Calculated properties

| formula | symmetry | functional | Fermi-level density of states [per eV per atom] |
|---|---|---|---|
| AgZn4Al2 | R-3m | r²SCAN | 0.30 |
| InAu6SrSb2 | #63 | r²SCAN | 0.24 |
| Ag16Ca6N | #229 | r²SCAN | 0.30 |
| BiPd8Mg2 | #12 | r²SCAN | 0.35 |
| IrRu2Sc3 | #123 | r²SCAN | 0.51 |
| CsCoOsP2 | I-4m2 | r²SCAN | 0.30 |
| PdIr2Hf | #123 | r²SCAN | 0.56 |
| CuNi6Cr | #123 | r²SCAN | 0.90 |
| Ga2AuPd | #12 | r²SCAN | 0.37 |
| HfGeTe | #129 | r²SCAN | 0.20 |
| ZnRbSbTe3 | #63 | r2SCAN+rVV10 | 0.028 |
| PdRhTiSe4 | Cm | r²SCAN | 0.52 |
| La3Pd4Si2 | C2/m | r²SCAN | 0.66 |
| AuPtPd | #12 | r²SCAN | 0.91 |
| Fe5Ir3 | Cmmm | r²SCAN | 0.30 |
| Ag3La4Sb8 | #121 | r2SCAN+rVV10 | 0.38 |